DFT results

Compound, Symmetry, Case, Method, Theoretical band gap [eV]
Sc5InN6, C2/m, -, HSE06 hybrid DFT, 1.45
tetragonal Ga2 Ge1 Te4, "I-4m2, No. 119", under 3 GPa pressure, DFT-LDA, 0.00